Calculated properties

We ran r2SCAN+rVV10 on the etch step (*Ge)(*GeF)2GeF + NH3(g) → (*Ge)(*GeF)2Ge(NH2) + HF(g) (NH3 replacing F) on (110) surface of germanium with one F atop every top-layer Ge atom (in-plane supercell area: 1.36 nm2) and found that its ZPE correction to the activation energy from the adsorbed state is -0.11 eV, its ZPE correction to ETS (referenced to separated reactants) is 0.01 eV, its zero-point correction to the adsorption energy before reaction is 0.13 eV and its zero-point energy correction to the reaction energy, from separated reactants to separated products is -0.04 eV.
We ran HSE06 on r2SCAN geometries on an In atom (bonded to 6 O; 3.47 Å from the defect) at an O vacancy with one H 3.6 Å away (charge -1; as H on metal; the missing O was bonded to 3 In and 1 Zn; the metals nearest to the vacant site are In at 1.7 Å, In at 2.0 Å, In at 2.3 Å, In at 3.5 Å and In at 3.9 Å) in amorphous In-Ga-Zn oxide (In:Ga:Zn = 10:1:1) (remark: such values missed their lab check, which had only other elements; a learned potential made the glass; it may ionize in a larger cell; metals trap two of the electrons, and in HSE06 such forms are almost never as stable as charge +1; the sign means little, as η is near 1) and found that its ¹¹⁵In NQCC (C_Q) is 248 MHz.
We ran DD-r2SCAN on C replacing O in wurtzite zinc oxide (total magnetization (μB): 0 for q = +6, 1 for q = +5, metastable minimum for q = +6) (remark: one charge is never the lowest (negative U); an unsure charge correction) and found that its ε(+6/+5) − Ev is 1.32 eV and its Ec − ε(+6/+5) is 2.03 eV.
We ran HSE06 on r2SCAN geometries on an O atom (bonded to 1 In, 1 Ga and 1 Zn; 3.66 Å from the defect) at an O vacancy with one H 2.4 Å away (charge -1; as H on metal; the missing O was bonded to 2 Ga and 1 Zn; the metals nearest to the vacant site are Zn at 1.4 Å, Ga at 1.4 Å, Ga at 2.0 Å, Zn at 3.4 Å and Zn at 3.7 Å) in a-InGaZnO4 (cooling rate 3 K/ps) (remark: such values missed their lab check; a learned potential made the glass; it may ionize in a larger cell; metals trap two of the electrons, and in HSE06 such forms are almost never as stable as charge +1) and found that its ¹⁷O NMR quadrupolar coupling parameter C_Q is 4.75 MHz.
When Nb replacing Al in rhombohedral aluminum fluoride is calculated with r²SCAN (remark: the spin is unsure), the Nb local moment for q = -1 (PAW sphere) is 2.34 μ_B.
When one Kr atom in SnO2 (amorphous) is calculated with r2SCAN on r2SCAN+rVV10 geometries (remark: not checked against measurements; a learned potential made the glass; in some cells a lower path may be missing, or what the saddle joins is unconfirmed, or one of the path's saddles is unconfirmed, so the barrier may be too low, or the top is approximate, as no saddle converged), the 5-cell median of the bottleneck energy on the easiest permeation path through the glass, relative to the permeant in vacuum is 6.38 eV and the median migration energy Em of 5 model cells (deepest site to the peak of the lowest-barrier path across the glass) is 3.57 eV.
We ran r²SCAN on a periodically ordered alloy containing 1 C_Al per 8 Al lattice sites in AlN (aluminum nitride) in P63mc, hexagonal (wurtzite-derived Al7CN8 supercell, neutral, Cm, under [0001] uniaxial tension, remaining stresses fully relaxed) (remark: the cell distorts with no load, and only one orientation of that was followed) and found that its true tensile stress σ at ε = 12.8% is 32.8 GPa, its true tensile stress σ at ε = 13.1% is 32.7 GPa, its true tensile stress σ at ε = 13.4% is 32.3 GPa and its true tensile stress σ at ε = 13.8% is 31.1 GPa.
We ran r2SCAN on HSE06 geometries on F replacing O paired with Y replacing Hf in ferroelectric orthorhombic hafnium oxide (charge -1, spin 1/2, on the O site with 3 Hf at a mean 2.10 Å, about C1 symmetry, nucleus: O with 4 Hf at 2.12 to 2.21 Å, 2.13 Å from the atom with the most spin) (remark: this charge is never the stable one; the electron may be partly the host's own; in a test radical the isotropic part was over 25% off the all-electron value) and found that its ¹⁷O isotropic hyperfine coupling constant is -16.3 MHz and its ¹⁷O anisotropic hfi parameter (A∥ − a)/2 is -7.51 MHz.